Calculated properties

monoclinic HfO2 in P21/c, C_O-F_O, charge +2, spin 1/2, on the O site with 3 Hf at a mean 2.08 Å and the O site with 3 Hf at a mean 2.08 Å, about C1 symmetry, nucleus: O with 3 Hf at 2.05 to 2.13 Å, 2.77 Å from the atom with the most spin
functional: r2SCAN on HSE06 geometries
net spin on the atom (in its Voronoi cell): 0.027 electrons